Simulation summary

Calculations on a neutral Sn vacancy in α-SnO in P4/nmm (under -0.75% of biaxial strain in the (001) plane, 32-atom cell) with PBE+D3(BJ) yield an average outward relaxation of the first-neighbor shell around the defect of 0.183 Å and a max. displacement of host atoms of 0.183 Å. With r2SCAN, we obtain for the (100) surface of monoclinic RhRu<sub>5</sub> in C2/m (6.5 Å film) a work function φ of 5.20 eV. Calculations on Bi substituting for Se (next to 2 Sn and 1 Zr) in ZrSnSe4 in P2/m (1 in 16) with PBE+D3(BJ) yield a cell length a of 5.880 Å, a unit-cell edge length b of 3.769 Å, a length of lattice vector c of 6.938 Å, an avg. dopant–NN distance (3 neighbors) of 3.098 Å and a relative change in volume per atom of 1.876 %. Calculations on the (11-20) surface of WC-type molybdenum mononitride in P-6m2 (10.0 Å film) with LDA yield a near-Fermi-level density of states (DOS, window half-width ≈ 0.2 eV) of 0.561 states/eV per atom. With HSE06, we obtain for the (11-20) surface of rhombohedral HgCdSSe in R3m (4.3 Å film) a valence band maximum below the vacuum level of 6.25 eV. With PET-MAD-S 1.6 (machine-learned potential), we obtain for the (001) surface of rock-salt NbC in Fm-3m (13.4 Å film) a surface formation energy of 1.42 J/m2. Measurements on NbC (Fm-3m) find a mean surface energy of 2.35 J/m². Calculations on the (001) surface of orthorhombic ZnMg<sub>4</sub>O<sub>5</sub> in Immm (14.9 Å film) with PBEsol yield a conduction band minimum below the vacuum level of 2.78 eV. With PET-OMat-S (machine-learned potential), we obtain for the (11-20) surface of rhombohedral Al<sub>4</sub>InSb<sub>5</sub> in R3m (6.6 Å film) a surface formation energy of 0.49 J/m2.